Simulation summary

[r2SCAN+SOC] Mg8LaSb6 in R-3, Bi substituting for Sb, 1 in 12 (remark: doubtful: it includes the strain energy of another functional's geometry): substitutional energy = 0.54 eV
[r2SCAN-L] rhombohedral Sc₃InC in R-3m, Tl(In) defect, 1/7 substitution (remark: doubtful: the average over energy may be far from the value at the Fermi level itself, and can even change the other way): N(E) within ~0.4 eV of E_F = 0.249 states/eV per atom
[HSE06] trigonal Cd₂SeTe in P3m1, Bi(Cd) defect (next to 1 Se and 3 Te), 1/16 substitution: calculated widest band gap in the vicinity of the Fermi level = 1.092 eV, calculated highest occupied to lowest unoccupied eigenvalue gap = 0.000 eV
[HSE06+D3(BJ)] MoReS4 in Cm: calculated direct band gap = 1.150 eV